Simulation summary

Formula  System  Method  Remark  Transition-state energy relative to the gas-phase reactant [eV]
surface reaction Mo(C6H6)2* → Mo(cyclo[CCHCHCHCHCH])(C6H6)* + H* on Mo(321) with a preadsorbed NH coverage of 10.8 per nm²  1.67 nm² cell  rev-vdW-DF2  this method missed its lab check on clean surfaces' barriers  0.06
reaction Ir(C2H4)2(Cp)* → Ir(C2H4)2* + (Cp)* on Ir(211) precovered with 5.5 H per nm²  1.82 nm² cell  optB88-vdW//rev-vdW-DF2  the same calculation in rev-vdW-DF2 missed its lab check on clean surfaces' barriers; the barrier may be far too high, as the path may not begin at the reactant's lowest pose  -1.56
N2H4(ads) → NH2NH(ads) + H(ads) on Ru(0001) with 1.3 nm⁻² of preadsorbed 2,3-dimethylbutadiene  1.59 nm² cell, dmbd: 2,3-dimethylbutadiene  optB88-vdW//rev-vdW-DF2  the same calculation in rev-vdW-DF2 missed its lab check on clean surfaces' barriers; any barrier to entering the layer is left out  -0.46